DFT results

hybrid DFT (HSE06) predicts that Sn on Ga's site in RuGa3 (P42/mnm) (site 8j at 0.35 0.35 0.27) has a transition level ε(0/1+) measured from the VBM of 0.63 eV, a transition level ε(0/1+) measured down from the CBM of 0.17 eV, a transition level ε(1−/0) measured from the VBM of 0.70 eV and a transition level ε(1−/0) measured down from the CBM of 0.10 eV.
hybrid DFT (HSE06) gives P on the In site (P<sub>In</sub>) in ordered InAs<sub>0.5</sub>P<sub>0.5</sub> (#115) a transition level ε(1+/2+) measured from the VBM of 0.75 eV, a transition level ε(1+/2+) measured down from the CBM of 0.13 eV, a transition level ε(0/1+) measured from the VBM of 0.88 eV and a transition level ε(0/1+) measured down from the CBM of 0.00 eV.
DD-RSH-CAM predicts that Cr replacing Ge (Cr<sub>Ge</sub>) in Ag<sub>2</sub>CdGeS<sub>4</sub> (#31) has a transition level ε(1−/0) measured from the VBM of 0.90 eV and a transition level ε(1−/0) measured down from the CBM of 1.37 eV.
PBE0 gives the vacancy–Hf complex (Va<sub>O</sub>–Hf<sub>Al</sub>) in rhombohedral LaAlO<sub>3</sub> (#167) a transition level ε(2+/3+) measured from the VBM of 3.23 eV, a transition level ε(1+/2+) measured from the VBM of 3.85 eV, a transition level ε(0/1+) measured from the VBM of 5.43 eV and a transition level ε(1−/0) measured from the VBM of 5.59 eV.
r2SCAN with HSE06 band edges gives Ba on the Sr site (Ba<sub>Sr</sub>) in barium strontium oxide Ba<sub>2</sub>SrO<sub>3</sub> (#71) a transition level ε(0/1+) measured from the VBM of 0.07 eV.
hybrid DFT (HSE06) predicts that Ge replacing Mo (Ge<sub>Mo</sub>) in 2H-MoS<sub>2</sub> (#194) (remark: further charges may be stable) has a transition level ε(1−/0) measured from the VBM of 0.26 eV, a transition level ε(1−/0) measured down from the CBM of 1.07 eV, a transition level ε(2−/1−) measured from the VBM of 0.85 eV and a transition level ε(2−/1−) measured down from the CBM of 0.48 eV.
r2SCAN with HSE06 band edges gives W replacing Nb (W<sub>Nb</sub>) in CsNbB<sub>2</sub>O<sub>6</sub> (#31) a transition level ε(0/1+) measured from the VBM of 4.11 eV, a transition level ε(0/1+) measured down from the CBM of 0.71 eV, a transition level ε(1−/0) measured from the VBM of 4.41 eV and a transition level ε(1−/0) measured down from the CBM of 0.41 eV.
hybrid DFT (HSE06) gives a vacant In site (Va<sub>In</sub>) in bismuth indium molybdenum oxide Bi<sub>3</sub>InMo<sub>2</sub>O<sub>12</sub> (#15) (remark: further charges may be stable) a transition level ε(2+/3+) measured from the VBM of 0.57 eV and a transition level ε(2+/3+) measured down from the CBM of 3.38 eV.
DD-RSH-CAM gives S replacing P (S<sub>P</sub>) in silver cadmium phosphide Ag<sub>2</sub>Cd<sub>3</sub>P<sub>10</sub> (#160) (site 9b at 0.18 0.82 0.24) (remark: further charges may be stable) a transition level ε(1−/1+) measured from the VBM of 1.18 eV and a transition level ε(1−/1+) measured down from the CBM of 0.29 eV.
DD-RSH-CAM predicts that In replacing Sn (In<sub>Sn</sub>) in α-SnS (#62) has a transition level ε(0/1+) measured from the VBM of 0.16 eV, a transition level ε(0/1+) measured down from the CBM of 0.92 eV, a transition level ε(1−/0) measured from the VBM of 0.29 eV and a transition level ε(1−/0) measured down from the CBM of 0.79 eV.
r2SCAN with HSE06 band edges predicts that vanadium replacing Te in K<sub>2</sub>TeO<sub>3</sub> (#147) has a transition level ε(1−/1+) measured from the VBM of 2.90 eV and a transition level ε(1−/1+) measured down from the CBM of 1.86 eV.
r2SCAN with HSE06 band edges gives S on the N site (S<sub>N</sub>) in Y<sub>3</sub>ONS<sub>2</sub> (#12) (remark: further charges may be stable) a transition level ε(0/1+) measured from the VBM of 3.16 eV and a transition level ε(0/1+) measured down from the CBM of 0.07 eV.
r2SCAN with HSE06 band edges gives a vacant As site (Va<sub>As</sub>) in SrZn<sub>2</sub>(AsO<sub>4</sub>)<sub>2</sub> (#14) (site 4e at 0.45 0.7 0.06) a transition level ε(2+/3+) measured from the VBM of 0.75 eV and a transition level ε(2+/3+) measured down from the CBM of 4.33 eV.
r2SCAN with HSE06 band edges predicts that F replacing O (F<sub>O</sub>) in barium vanadium oxide BaV<sub>8</sub>O<sub>21</sub> (#2) (site 2i at 0.32 0.69 0.74) (remark: further charges may be stable) has a transition level ε(0/1+) measured from the VBM of 2.37 eV.
DD-RSH-CAM predicts that O on Sb's site in Ca3SbBO3 (P63/mmc) (remark: further charges may be stable) has a transition level ε(0/1+) measured from the VBM of 1.68 eV, a transition level ε(0/1+) measured down from the CBM of 1.77 eV, a transition level ε(1−/0) measured from the VBM of 2.48 eV and a transition level ε(1−/0) measured down from the CBM of 0.96 eV.
DD-RSH-CAM gives a vacant Ba site (Va<sub>Ba</sub>) in BaSc<sub>2</sub>Si<sub>3</sub>O<sub>10</sub> (#11) a transition level ε(1+/2+) measured from the VBM of 1.68 eV.
hybrid DFT (HSE06) predicts that Ru on Si's site in zinc-blende GeSi (F-43m) (remark: further charges may be stable) has a transition level ε(1−/0) measured from the VBM of 0.95 eV and a transition level ε(1−/0) measured down from the CBM of 0.15 eV.
hybrid DFT (HSE06) predicts that Nb replacing Zr (Nb<sub>Zr</sub>) in SrZr<sub>6</sub>O<sub>2</sub>F<sub>22</sub> (#186) (site 6c at 0.17 0.83 0.38) (remark: The perfect crystal gains by a distortion that a defect or a carrier set off in another calculation, so it is probably unstable at 0 K, and these numbers are for the undistorted form) has a transition level ε(1−/0) measured from the VBM of 5.81 eV and a transition level ε(1−/0) measured down from the CBM of 0.97 eV.
DD-RSH-CAM gives Cd on the Sb site (Cd<sub>Sb</sub>) in chalcopyrite CdSiSb<sub>2</sub> a transition level ε(0/1+) measured from the VBM of 0.43 eV, a transition level ε(0/1+) measured down from the CBM of 0.52 eV, a transition level ε(1−/0) measured from the VBM of 0.47 eV and a transition level ε(1−/0) measured down from the CBM of 0.47 eV.
hybrid DFT (HSE06) gives F replacing S (F<sub>S</sub>) in stannite CuZn<sub>2</sub>InS<sub>4</sub> a transition level ε(1−/1+) measured from the VBM of 1.52 eV and a transition level ε(1−/1+) measured down from the CBM of 0.53 eV.
hybrid DFT (HSE06) predicts that a vacant Ga site (Va<sub>Ga</sub>) in gallium aluminum phosphide GaAl<sub>2</sub>P<sub>3</sub> (#9) (remark: further charges may be stable) has a transition level ε(1+/3+) measured from the VBM of 0.55 eV, a transition level ε(1+/3+) measured down from the CBM of 1.74 eV, a transition level ε(1−/1+) measured from the VBM of 1.21 eV, a transition level ε(1−/1+) measured down from the CBM of 1.08 eV, a transition level ε(2−/1−) measured from the VBM of 1.24 eV and a transition level ε(2−/1−) measured down from the CBM of 1.05 eV.
DD-RSH-CAM gives interstitial H (H<sub>i</sub>) in zinc rhodium selenide ZnRh<sub>2</sub>Se<sub>4</sub> (#227) a transition level ε(0/1+) measured from the VBM of 0.89 eV, a transition level ε(0/1+) measured down from the CBM of 0.46 eV, a transition level ε(1−/0) measured from the VBM of 1.06 eV and a transition level ε(1−/0) measured down from the CBM of 0.29 eV.
DD-RSH-CAM gives Sb replacing Dy (Sb<sub>Dy</sub>) in bixbyite Dy<sub>2</sub>O<sub>3</sub> (site 8a at 0 0 0) (remark: 4f levels left out) a transition level ε(0/2+) measured from the VBM of 4.52 eV, a transition level ε(0/2+) measured down from the CBM of 2.37 eV, a transition level ε(2−/0) measured from the VBM of 5.78 eV and a transition level ε(2−/0) measured down from the CBM of 1.11 eV.
DD-RSH-CAM gives a vacant Mg site (Va<sub>Mg</sub>) in ordered Mg<sub>0.5</sub>Cd<sub>0.5</sub>Te<sub>0.75</sub>Se<sub>0.25</sub> (#5) (remark: further charges may be stable) a transition level ε(2+/3+) measured from the VBM of 0.09 eV.